Simulation summary

| Compound | Case | Functional | Remark | Result |
|---|---|---|---|---|
| hexagonal wurtzite CdSe (P6₃mc) containing 4.9×10²⁰ Ga per cm³ on Cd sites, 2.78% of them | neutral dopants in a periodic supercell, lattice constants fixed at the undoped r2SCAN+rVV10 values, without SOC | TASK on r²SCAN geometries | not checked against measurements | EF − E_CBM of the pure host at equal electron concentration with a homogeneous compensating background charge 0.964 eV |
| InSb (F-43m) with Sn on 3.12% of the In sites (4.5×10²⁰ cm⁻³) | periodic array of neutral dopants, at the undoped r2SCAN+rVV10 lattice, no spin-orbit coupling | TASK on r²SCAN geometries | not checked against measurements | EF − EC (rigid-band approximation, undoped host at the same electron concentration) 0.994 eV; rigid-band DOS at EF of the host at the same n-type carrier concentration 2.8e+21 per eV per cm³ |
| anatase TiO2:Sb (I41/amd) with Sb_Ti on 6.25% of Ti sites, 1.8×10²¹ cm⁻³ | neutral dopants on a regular lattice, r2SCAN cell of the dopant-free crystal, SOC off | r2SCAN | not checked against measurements; the Fermi level is uncertain | EF − E_CBM 0.432 eV |
| scandium-doped R3m InGaZnO4 with a dopant concentration of 1.4×10²¹ cm⁻³ (11.1% of the zinc sites) | crystalline, Ga and Zn in distinct layers, ordered neutral dopants, lattice constants fixed at pristine r2SCAN values, SOC neglected | LAK on r²SCAN geometries | not checked against measurements | EF − EC (rigid-band approximation, undoped host at the same electron concentration) 1.309 eV; rigid-band DOS at EF of the host at the same n-type carrier concentration 2.1e+21 per eV per cm³ |
| rutile GeO2 (P42/mnm) with Sb at 4.17% of the Ge positions and a dopant density of 1.5 × 10²¹ /cm³ | neutral dopants on a regular lattice, r2SCAN cell of the dopant-free crystal, SOC off | TASK on r²SCAN geometries | not checked against measurements | EF − E_CBM of the pure host at equal electron concentration with a homogeneous compensating background charge 1.218 eV |
| cubic SrTiO3:Y (Pm-3m) with Y_Sr on 3.7% of Sr sites, 6.2×10²⁰ cm⁻³ | neutral dopants on a regular lattice, r2SCAN cell of the dopant-free crystal, SOC off | LAK on r²SCAN geometries | not checked against measurements; forms that distort the whole host were lower | EF − E_CBM of the pure host at equal electron concentration with a homogeneous compensating background charge 0.109 eV |
| I-doped ZnO (P63mc, 1.39% of O sites substituted, 5.9×10²⁰ cm⁻³) | neutral dopants on a regular lattice, r2SCAN cell of the dopant-free crystal, SOC off | LAK on r²SCAN geometries | not checked against measurements | EF − E_CBM of the pure host at equal electron concentration with a homogeneous compensating background charge 0.836 eV |
| Zn2SnO4 (P4122) with W on 6.25% of the Zn sites (1.5×10²¹ cm⁻³) | periodic array of neutral dopants, site beside 6 O, at the undoped r2SCAN lattice, site symmetry 2, no spin-orbit coupling | HSE06 on r²SCAN geometries | not checked against measurements | EF − E_CBM 1.380 eV |
| Si3Ge (P-4m2 phase) in which phosphorus substitutes for 0.521% of the silicon (1.9×10²⁰ P atoms per cubic centimeter) | ordered alloy, supercell with periodic neutral dopants, site neighbouring 4 Si, lattice constants from r2SCAN for the undoped host, -42m site, no spin-orbit | LAK on r²SCAN geometries | not checked against measurements; another form is close in energy, and other methods may prefer it; the sampled k-points may miss some valleys | EF − E_CBM of the pure host at equal electron concentration with a homogeneous compensating background charge 0.200 eV |
| MgZnO2 (Pmc2₁) with 1.56% F on the O site, 6.6×10²⁰ F atoms/cm³ | ordered alloy, periodic array of neutral dopants, site beside 2 Mg and 2 Zn, at the undoped r2SCAN lattice, site symmetry m, no spin-orbit coupling | TASK on r²SCAN geometries | not checked against measurements; another form is close in energy, and other methods may prefer it | EF − E_CBM 0.674 eV |
| cubic SrTiO3 (Pm-3m) doped with W on 12.5% of the Ti sites (2.1×10²¹ cm⁻³) | neutral dopants on a regular lattice, r2SCAN cell of the dopant-free crystal, SOC off | LAK on r²SCAN geometries | not checked against measurements; the Fermi level is uncertain | EF − E_CBM 0.459 eV |
| Bi-doped 4H-SiC (P6₃mc, 1.56% of C sites substituted, 7.6×10²⁰ cm⁻³) | dopants: neutral and periodic, site: hexagonal, neighbors: 4 Si, lattice: undoped r2SCAN, site symmetry: 3m, SOC: off | TASK on r²SCAN geometries | not checked against measurements; another form is close in energy, and other methods may prefer it | EF − EC (rigid-band approximation, undoped host at the same electron concentration) 0.336 eV; rigid-band DOS at EF of the host at the same n-type carrier concentration 5.2e+21 per eV per cm³ |
| bismuth-doped Si3Ge (P-4m2) containing 1.9×10²⁰ cm⁻³ of substitutional Bi_Ge (1.56% of that sublattice) | ordered alloy phase, periodic dopants in the neutral charge state, undoped r2SCAN lattice vectors, spin-orbit effects omitted | TASK on r²SCAN geometries | not checked against measurements; the sampled k-points may miss some valleys | EF − E_CBM of the pure host at equal electron concentration with a homogeneous compensating background charge 0.269 eV |